Computed values

| Compound | System | Theory | Remark | Result |
|---|---|---|---|---|
| (101)-oriented α-cristobalite SiO2 with a single-silanol surface concentration of 4.9 × 10¹⁴ cm⁻² | C atom (in C4H13N2O3Si; bonded to 3 H and N; one of 3 alike) of the adsorbed product of the step O-SiH(NMe2)2* + O3 → O-SiH(NMe2)(NMeCH2-OOOH)* (earlier: SiH(NMe2)3 binds at O-H and loses NMe2 as HNMe2), surface coverage 0.61 nm⁻² | r2SCAN ΔSCF on r2SCAN+rVV10 geometries | not checked against measurements; the product may have lower forms | C 1s core-level shift relative to C bonded to 3 H and N in gas-phase SiH(NMe2)3 0.26 eV; C 1s XPS binding energy shift due to initial-state effects, relative to C attached to 3 H and N in 3DMAS vapor 0.87 eV; final-state (screening) part of the C 1s shift relative to C bonded to 3 H and N in gaseous SiH(NMe2)3 -0.61 eV |
| amorphous HfO2 with 6.7 OH per nm² | C atom (in a molecule with no bond to the surface; bonded to H and 2 C; one of 2 alike) of intact adsorbed thiophene, coverage 0.84 per nm² | r2SCAN ΔSCF on r2SCAN+rVV10 geometries | not checked against measurements; one small patch, and a learned potential made the glass | core-level C 1s binding-energy shift (relative to C bonded to H and 2 C in gaseous thiophene) -0.99 eV; initial-state part of the C 1s shift (relative to C bonded to H and 2 C in gaseous thiophene) 0.21 eV; final-state (screening) part of the C 1s shift (relative to C bonded to H and 2 C in gaseous thiophene) -1.20 eV |